Formula, Symmetry, System, Method, Remark, Result
Cr2RuIr5, "I4/mmm, tetragonal", -, r2SCAN meta-GGA, doubtful: the cell and its end members may not have kept one structure, energy of mixing from CrIr3 and CrRu3 in the Pm-3m structure -32.93 meV/atom
BaSrBiTaO6, "R3, rhombohedral", -, r2SCAN meta-GGA, -, electron effective mass 0.65 electron masses
BaCaS2O8, "R-3, rhombohedral", -, SCAN+rVV10, -, calculated smallest direct gap 6.916 eV
Rb2InBiI6, R3, at 1 GPa, HSE06 hybrid DFT, -, lowest optical phonon at the zone centre (negative if imaginary) 20.12 cm⁻¹
Y4BNS2, P2/m, -, r2SCAN meta-GGA, -, formation energy -1.75 eV per atom
Sn3ZnSeTe3, "Amm2, orthorhombic", -, DFT (PBEsol), -, elastic Debye temperature 187.2 K
Ag2GaAlO4, P-6m2, -, r2SCAN meta-GGA, -, formation energy -1.80 eV per atom
Pd2Si3, "P63/mmc, hexagonal", -, HSE06 hybrid DFT, -, density of states within about 0.2 eV of the Fermi level 0.222 states/eV per atom